Calculations on the transition state of the gas-phase ligand exchange MoCp2Cl2 + AlH3 → MoHCpCl2 + AlH2Cp (step 2 of the 2-step triplet mechanism) with ωB97X-D3(BJ) yield a Mo–C separation for the bond that undergoes scission in the reaction of 2.77 angstrom, a Mayer bond order of the Mo–C bond broken in the reaction of 0.38, an Al–H separation for the bond that undergoes scission in the reaction of 1.80 angstrom, a Mayer bond order of the Al–H bond broken in the reaction of 0.32, a d(Mo–H) for the bond formed by the reaction of 1.74 angstrom and a bond order (Mayer) of the Mo–H bond formed on going from reactants to products of 0.59.
With ωB97X-D3(BJ), we obtain for the gas-phase silylation Mo(CH2CHCH2)Cp(CO)2 + SiHCl3 → Mo(SiCl3)Cp(CO)2 + CH3CHCH2 a length of the reacting Mo–C bond in the first reactant of 2.20 angstrom, a Mayer bond order (MBO) of the reactive Mo–C bond in the first reactant of 1.98, a Mo partial charge in the first reactant (Hirshfeld scheme) of 0.38 e, an internuclear distance of the reacting H–Si bond in the second reactant of 1.47 angstrom and a Mayer bond index for the H-Si bond that reacts in the second reactant of 0.94.